Simulation summary

r2SCAN0 run on AsMnO₆Sr₂ (space group I4/m), Br substituting for O (site 1 of 2), on 1 of 24 sublattice sites finished: total magnetic moment per cell = 17 μ_B, maximum atom-resolved spin moment = 4.052 μ_B
optPBE-vdW run on rhombohedral CuO₂Sc, Cd substituting for Cu, on 1 of 7 sublattice sites (remark: doubtful) finished: total magnetic moment per cell = 0.480 μ_B, maximum atom-resolved spin moment = 0.093 μ_B
r²SCAN run on O₃RuTi (space group P2₁/m), Cd substituting for Ti, on 1 of 8 sublattice sites (remark: doubtful: the run may have ended in a false, metastable or unconverged electronic or spin state) finished: total magnetic moment per cell = 0.000 μ_B, maximum atom-resolved spin moment = 0.603 μ_B
EV93 run on ordered Hf₀.₅Zr₀.₅O₂ (space group I4₁md), neutral Hf-site vacancy, calculated in a cell of 24 atoms finished: total magnetic moment per cell = 4 μ_B, maximum atom-resolved spin moment = 0.641 μ_B
PBEsol run on beta-magnesium molybdate, P substituting for O (site 1 of 5), on 1 of 32 sublattice sites finished: total magnetic moment per cell = 1 μ_B, maximum atom-resolved spin moment = 0.361 μ_B
MS1 run on AgAsNi₂O₆ (space group R3), neutral As-site vacancy, calculated in a cell of 40 atoms finished: total magnetic moment per cell = 9 μ_B, maximum atom-resolved spin moment = 1.654 μ_B
AM05 run on SnS2 (space group I41/amd), Ru substituting for Sn, 1 in 8 finished: total magnetic moment per cell = 1.998 μ_B, maximum atom-resolved spin moment = 1.054 μ_B
r²SCAN run on LuO₆Sc₂Y (space group R3), neutral Sc-site vacancy (site 2 of 2), calculated in a cell of 40 atoms finished: total magnetic moment per cell = 3 μ_B, maximum atom-resolved spin moment = 0.616 μ_B
r²SCAN run on bridgmanite (MgSiO3) (space group Pnma), Fe substituting for Mg, 1 in 8 finished: total magnetic moment per cell = 4 μ_B, maximum atom-resolved spin moment = 3.509 μ_B
vdW-DF2 run on chalcopyrite magnesium germanium diphosphide, Ag substituting for Mg, Ag doping level: 10% (remark: doubtful: the moment doesn't fit the electron count, so bands are partly filled on this k-mesh) finished: total magnetic moment per cell = 0.870 μ_B, maximum atom-resolved spin moment = 0.108 μ_B
TASK run on ordered Ga₀.₂₅Al₀.₇₅P₀.₂₅As₀.₇₅ (space group P3m1), neutral As-site vacancy (next to 3 Al and 1 Ga), calculated in a cell of 32 atoms (remark: doubtful) finished: total magnetic moment per cell = 1.007 μ_B
SCAN+rVV10 run on wurtzite cadmium(II) sulfide, Ir substituting for Cd, on 1 of 18 sublattice sites finished: total magnetic moment per cell = 3 μ_B, maximum atom-resolved spin moment = 1.741 μ_B
PBEsol run on ilmenite-type LN (space group R3̄), Sc substituting for Nb, on 1 of 8 sublattice sites finished: total magnetic moment per cell = 2 μ_B, maximum atom-resolved spin moment = 0.276 μ_B
r²SCAN run on As₄Ga₄InN (space group Cm), neutral As-site vacancy (site 4 of 4), calculated in a cell of 30 atoms (remark: doubtful: the moment doesn't fit the electron count, so bands are partly filled on this k-mesh) finished: total magnetic moment per cell = 0.852 μ_B, maximum atom-resolved spin moment = 0.052 μ_B
r2SCAN+D3(BJ) run on dimagnesium silicate (space group P3̄m1), Pt substituting for Mg (site 2 of 2), Pt doping level: 12.5% finished: total magnetic moment per cell = 2 μ_B, maximum atom-resolved spin moment = 1.296 μ_B
HSE12 run on α-Sn (space group Fd-3m), Mo substituting for Sn, 1 in 32 finished: total magnetic moment per cell = 2 μ_B, maximum atom-resolved spin moment = 2.225 μ_B
WC run on TiV2Se6, neutral Ti-on-V antisite in a sheet, 27-atom cell (remark: doubtful) finished: total magnetic moment per cell = 6.027 μ_B
BLYP run on scheelite calcium tungsten oxide, Fe substituting for W, Fe doping level: 12.5% finished: total magnetic moment per cell = 2 μ_B, maximum atom-resolved spin moment = 1.291 μ_B
LDA run on AgKPRb (space group P2₁/m), neutral P-site vacancy, calculated in a cell of 32 atoms (remark: doubtful) finished: total magnetic moment per cell = 0.001 μ_B, maximum atom-resolved spin moment = 0.000 μ_B
r2SCAN+D3(BJ) run on fergusonite lanthanum orthoniobate, Ge substituting for Nb, on 1 of 4 sublattice sites finished: total magnetic moment per cell = 1 μ_B, maximum atom-resolved spin moment = 0.172 μ_B
r2SCAN+rVV10 run on 6H-zinc(II) sulfide, Pt substituting for Zn (site 1 of 3), Pt doping level: 4.17% (remark: doubtful: the moment doesn't fit the electron count, so bands are partly filled on this k-mesh) finished: total magnetic moment per cell = 1.778 μ_B, maximum atom-resolved spin moment = 0.750 μ_B
optB88-vdW run on Ruddlesden–Popper Sr3Ti2O7 (space group I4/mmm), Au substituting for Ti, 1 in 8 (remark: doubtful) finished: total magnetic moment per cell = 0.111 μ_B, maximum atom-resolved spin moment = 0.048 μ_B
MS0 run on FeO₆Rb₂Se₂ (space group R3̄m), neutral Fe on the Se site, calculated in a cell of 44 atoms (remark: doubtful: the moment doesn't fit the electron count, so bands are partly filled on this k-mesh) finished: total magnetic moment per cell = 21.08 μ_B, maximum atom-resolved spin moment = 3.883 μ_B
vdW-DF2 run on AsFr₂P₂ (space group Fmmm), neutral Fr-site vacancy (8-fold site), calculated in a cell of 30 atoms (remark: doubtful: the moment doesn't fit the electron count, so bands are partly filled on this k-mesh) finished: total magnetic moment per cell = 0.548 μ_B, maximum atom-resolved spin moment = 0.026 μ_B